Simulation summary

CuY<sub>2</sub>As<sub>2</sub> (space group P6<sub>3</sub>/mmc, No. 194), (11-20) surface, 8.1 Å slab by HSE06 hybrid DFT => density of states within about 0.2 eV of the Fermi level 0.441 states/eV per atom
1T-HfTe2 (space group P-3m1), Ni substituting for Hf, 1 in 9 by HSE06 hybrid DFT => density of states within about 0.4 eV of the Fermi level 0.218 states/eV per atom
CuGaGe3 (space group P3121) by PET-OMat-S (machine-learned potential) => formation energy 0.12 eV/atom
Pd<sub>3</sub>Te<sub>2</sub> (space group R32, No. 155), (0001) surface, 7.9 Å slab by HISS => density of states within about 0.2 eV of the Fermi level 0.576 states/eV per atom
tetragonal PbTiO3 (space group P4mm), Fe substituting for Pb, 1 in 8 by r2SCAN+rVV10 (remark: doubtful: the cell isn't fully relaxed) => substitution energy 1.74 eV
In5Ga3As8 (space group Pm), neutral Ga-on-In antisite (site 2 of 5), 32-atom cell by HSE06 hybrid DFT => calculated widest gap near the Fermi level 0.506 eV, calculated gap between filled and empty levels 0.506 eV
Cs3Rb2AuBi2 (space group R-3m) by DFT (PBEsol) => lowest optical phonon at the zone centre (negative if imaginary) 26.31 cm⁻¹
TiNiGe (space group P31m) by MS2 => density of states within about 0.4 eV of the Fermi level 0.638 states/eV per atom
CuAg<sub>4</sub> (space group I4/mmm, No. 139), neutral antisite Cu on the Ag sublattice (Cu<sub>Ag</sub>) (next to 8 Ag and 4 Cu), 25-atom simulation cell by r2SCAN meta-GGA => density of states within about 0.4 eV of the Fermi level 0.255 states/eV per atom
Gd2Si2O7 (space group P21/c), (010) surface, 5.5 Å film by MACE-MPA-0+D3(BJ) (machine-learned potential) => surface energy 1.35 J/m2
ZnCoSc (space group P31m, No. 157), Co-site Ir (Ir<sub>Co</sub>) (next to 6 Sc and 3 Zn), on 1 of 9 sublattice sites by r2SCAN meta-GGA => density of states within about 0.4 eV of the Fermi level 0.711 states/eV per atom
PdKH (space group Cmcm, No. 63), (100) surface, 5.4 Å slab by HSE06 hybrid DFT => calculated band gap 1.77 eV